Calculated properties

* TiSi2 (Cmcm), I migration by the interstitial mechanism, at rest I takes a site of Si and pushes that atom out: DFT-r2SCAN (remark: not checked against measurements; the lowest interstitial has a host atom off its site, which may take a high barrier to reach; the small cell strains the interstitial, raising its energy; the small cell strains the saddle, raising its energy; a lower path may have been missed; reaching this path from the most stable site may cost more) migration barrier for diffusion within the (010) plane (without zero-point energy) 2.34 eV, migration barrier for diffusion within the (010) plane (with zero-point energy) 2.33 eV
* HfZrO4 (Pc), Sr atom occupying a Hf lattice site (Sr_Hf), polar orthorhombic phase, Hf and Zr in alternate (001) planes, charge -1, spin 1/2, about C1 symmetry, nucleus: Zr with 7 O at 2.01 to 2.35 Å, 2.1 Å from the atom with the most spin: DFT-HSE06 (remark: this charge is never the stable one; the isotropic part is numerically unsure by about 3 MHz; the isotropic part lacks core polarization) principal ⁹¹Zr hyperfine value (smallest in size) 13.4 MHz, principal ⁹¹Zr hyperfine value (middle in size) 14.4 MHz, principal ⁹¹Zr hyperfine value (largest in size) 16.6 MHz
* gas-phase dissociative ionization e⁻ + Ta(NMe2)5 → Ta(NMe2)4 + NMe2⁺ (rearranged) + 2 e⁻: PBE0-D3(BJ)//ωB97X-D3(BJ) (remark: not checked against measurements) thermochemical threshold energy at 0 K 8.60 eV
* amorphous Al2O3 with 7.2 OH per nm², C atom (bonded to 3 H and C; one of 3 alike) of intact adsorbed (3-aminopropyl)triethoxysilane, coverage 0.45 per nm²: r2SCAN ΔSCF on r2SCAN+rVV10 geometries (remark: not checked against measurements; one small patch, and a learned potential made the glass; the surface is metastable, as it has a lower form) core-level C 1s binding-energy shift (relative to C bonded to 3 H and C in gaseous APTES) 0.02 eV, initial-state part of the C 1s shift (relative to C bonded to 3 H and C in gaseous APTES) 0.66 eV, final-state (screening) part of the C 1s shift (relative to C bonded to 3 H and C in gaseous APTES) -0.64 eV
* thermal ALD of MoSi2 on Si-terminated hexagonal MoSi2(10-11) from MoCl4, then SiH4, doses: 10 Pa for 2 s then 100 Pa for 10 s, with 5 s purges: a mean-field microkinetic model on r2SCAN+rVV10//rev-vdW-DF2 (worse than guessing on published processes) (remark: this model missed its lab check; some by-products' volatility is assumed; saturation is unsure, as dense layers rebuild the surface; self-limited growth, off the film's composition) net Mo growth per cycle (200 °C) 0.92 atoms/nm², net Si growth per cycle (200 °C) 0.64 atoms/nm²
* monoclinic InGaZnO4 (P2/m), W atom occupying a Ga lattice site (W_Ga), Ga and Zn ordered in rows, charge +2, spin 1/2, about Cs symmetry, nucleus: In with 6 O at 2.15 to 2.32 Å, 3.73 Å from the atom with the most spin: PBEsol on HSE06 geometries (remark: sensitive to the k-mesh) quadrupole coupling eQVzz/h of ¹¹⁵In 217 MHz, net spin on the atom (in its Voronoi cell) 0.004 electrons
* cubic ZrN (Fm-3m), uniaxial strain ε_zz, z ⊥ (100), ε_xx = ε_yy = ε_xy = 0: DFT-r2SCAN (remark: not checked against measurements; approximate; only a few wavevectors were tested) true stress at the first instability (by a soft phonon) 31.2 GPa, engineering tensile strain at the first instability 10.7 %
* amorphous gallium zinc oxide with an atomic Ga:Zn ratio of 1:1, Ga atom (bonded to 4 O; 3.53 Å from the defect) at an O vacancy holding one H (charge +1; as H on metal; the missing O was bonded to 2 Ga and 1 Zn; nearest metals Ga at 1.8 Å, Zn at 2.0 Å, Ga at 2.8 Å, Ga at 3.5 Å and Ga at 3.6 Å): DFT-r2SCAN (remark: not checked against measurements; a learned potential made the glass; without the cell's charged background, about 0.2 eV higher per unit of positive charge; with the core hole its sign may differ) initial-state Ga 1s binding-energy shift (relative to its element's mean in the defect-free film) 0.36 eV, initial-state Ga 1s binding-energy shift (relative to the same atom without the defect) 0.24 eV
* the reaction Ru(cymene)(tmm)* → Ru(tmm)* + cymene* on Ru(0001) precovered with 3.8 NH per nm², 1.59 nm² cell, cymene: p-cymene, tmm: trimethylenemethane: harmonic transition-state theory on RPBE//rev-vdW-DF2 (remark: the path may rise further; only an estimate, as no saddle converged; may be too fast, as any rise to the separated fragments isn't counted; the reactant is unbound in this method, so this means little) log10 of the forward rate constant in s⁻¹ (200 °C) 5.2, log10 of the forward rate constant in s⁻¹ (300 °C) 6.7, log10 of the forward rate constant in s⁻¹ (400 °C) 7.8
* monoclinic HfO2 (P21/c), F on O's site next to Nb on Hf's site, charge 0, spin 1, on the O site with 3 Hf at a mean 2.08 Å, about C1 symmetry, nucleus: F with 2 Hf at 2.12 to 2.23 Å and 1 Nb at 2.22 Å, part of the defect, 2.22 Å from the atom with the most spin: DFT-HSE06 net spin on the atom (in its Voronoi cell) 0.059 electrons, net p spin on the atom (in its PAW sphere) 0.008 electrons
* amorphous indium zinc oxide with an atomic In:Zn ratio of 5:1, O atom (neighbours In at 2.08 Å (which has 5 O), Zn at 2.11 Å (4 O), In at 2.20 Å (5 O), In at 2.36 Å (6 O); 2.85 Å from the defect) at an O vacancy (charge 0; the missing O was bonded to 2 In and 1 Zn; nearest metals Zn at 1.7 Å, In at 2.1 Å, In at 2.5 Å, Zn at 2.7 Å and In at 3.0 Å), convolved with a 1 eV broadening function, energies calibrated on the observed peak of ZnO: r2SCAN with half a core hole (remark: not checked against measurements; a learned potential made the glass; it may ionize in a larger cell) peak cross-section of the O K-edge absorption (1st of 3 peaks) 1.44 Mb, peak cross-section of the O K-edge absorption (2nd of 3 peaks) 0.76 Mb, peak cross-section of the O K-edge absorption (3rd of 3 peaks) 0.45 Mb
* gas-phase dissociative electron attachment e⁻ + SbH2(NEt2) → SbH2⁻ + NEt2: r2SCAN-D4//ωB97X-D3(BJ) (remark: not checked against measurements) thermochemical threshold energy at 0 K 0.46 eV
* Nb2N (P-31m), dissolved Zn, rich limits set by the pure elements or spontaneous vacancies, ignoring other compounds: DFT-r2SCAN (remark: this method missed its lab check) equilibrium activation energy of diffusion by Nb vacancies, from its most stable site (Nb-rich) 5.86 eV, equilibrium activation energy of diffusion by Nb vacancies, from its most stable site (N-rich) 4.28 eV
* amorphous indium gallium oxide with an atomic In:Ga ratio of 1:1, In atom (bonded to 4 O; to 5 O without the defect; 2.33 Å from the defect) at an O vacancy (charge 0; the missing O was bonded to 3 In and 1 Ga; nearest metals Ga at 1.6 Å, In at 2.1 Å, In at 2.3 Å, In at 2.6 Å and In at 3.2 Å): HSE06 on r2SCAN geometries (remark: such values missed their lab check, which had only other elements; a learned potential made the glass) quadrupole coupling C_Q of ¹¹⁵In 220 MHz
* otherwise H-terminated Si(110), reaction I* + H* → HI(g) (recombinative desorption) at two top atoms that face each other across a trough (Si-I and Si-H), 1.25 nm² surface cell: RPBE//r2SCAN+rVV10 (remark: not checked against measurements) reaction energy (to the separated products) 2.57 eV
* reaction Rh(EtCp)(cod)* → Rh(cyclo[C(CHCH3)CHCHCHCH])(cod)* + H* on Rh(100), cod: 1,5-cyclooctadiene: optB88-vdW//rev-vdW-DF2 (remark: this method puts whole depositions too far uphill; an adsorbed state has a lower form, perhaps behind a barrier; an adsorbate's ring lies on the surface, and has nearly left its metal) reaction energy (each species adsorbed separately) -1.89 eV
* In–P bond cleavage in In(OH)2(H2O)-PH2 (a cluster model of InP) by HF in aqueous solution, 2 additional explicit water molecules, 1 M etchant, pathway in which the metal first binds the incoming group: ωB97M-V/SMD//B3LYP-D4 (remark: this method missed its lab check; includes the metal's uptake of water; the metal may hold too few waters) electronic energy of the product complex relative to the separated reactants -43.9 kJ/mol
* Ga-doped rocksalt ZnO with Ga on 12.5% of cation sites and charge-compensating cation vacancies on 6.25%, fully relaxed, single Zn39Ga6O48 SQS: DFT-PBEsol lattice constant a 4.252 Å
* amorphous In-Ga oxide (In:Ga = 3:1), In atom (bonded to 5 O; 3.75 Å from the defect) at interstitial H (charge -1; as a hydroxyl; nearest metals Ga at 2.7 Å, Ga at 2.7 Å, In at 2.8 Å, In at 2.8 Å and Ga at 3.2 Å): DFT-r2SCAN (remark: such values missed their lab check, which had only other elements; a learned potential made the glass; metals trap two of the electrons, and in HSE06 such forms are almost never as stable as charge +1; includes a lasting rearrangement of the glass; the sign means little, as η is near 1) quadrupole coupling C_Q of ¹¹⁵In 276 MHz, field-gradient asymmetry η 0.98
* the reaction CH3CH2I* → CH2CH2I* + H* on Mo(110) precovered with 3.6 PF3 per nm², 1.12 nm² cell: rev-vdW-DF2 (remark: this method missed its lab check on clean surfaces' barriers; the clean surface's value is doubtful; the saddle is mainly another motion than the bond's breaking; further bonds break past the saddle) energy of the transition state less that on the clean surface, both relative to the gas -0.14 eV
* β-Si3N4(0001) termination carrying 6.0 NH2 + 6.0 NH per nm², C atom (in a molecule with no bond to the surface; bonded to 3 H and C; one of 6 alike) of intact adsorbed W(NtBu)2(NMe2)2, surface coverage 0.67 nm⁻²: PBEsol ΔSCF on r2SCAN+rVV10 geometries (remark: not checked against measurements) core-level C 1s binding-energy shift (relative to C bonded to 3 H and C in gaseous W(NtBu)2(NMe2)2) -0.80 eV
* clean Pt(111), reaction Br* + H* → HBr (ligand's removal by adsorbed hydrogen; following HBr → Br* + H*), 1.07 nm² surface cell: rev-vdW-DF2//r2SCAN+rVV10 (remark: not checked against measurements; its electronic state is in doubt) reaction energy (to the separated products) 1.43 eV
* alpha-quartz SiO2, Ge-Na pair (Ge_Si–Na_i), total magnetic moment 0 μB for q = +1 and 1 μB for q = 0, metastable configuration at q = 0: HISS (remark: one charge is never the lowest (negative U); the carrier changes its orbital on the way; from an extrapolated curve; such barriers missed their lab check, and real ones can be far lower) classical capture barrier from the configuration-coordinate curves (electron capture at charge +1) 0.08 eV, Marcus capture barrier (electron capture at charge +1) 0.07 eV, Marcus capture barrier (hole capture at charge 0) 1.51 eV
* dissociation of adsorbed Al(CH3)2Cl into adsorbed Al(CH3)Cl and CH3 on Al-terminated RuAl(100) with 13.0 preadsorbed F atoms per nm², surface cell area 1.07 nm²: rev-vdW-DF2 (remark: this method missed its lab check on clean surfaces' barriers; the surface itself rearranges; the layer rearranges into a higher form than its reference, and a lower one may exist; an adsorbed state may be short-lived; the barrier may be too high, as the path starts above the reactants' lowest state) activation barrier from the adsorbed reactant 0.85 eV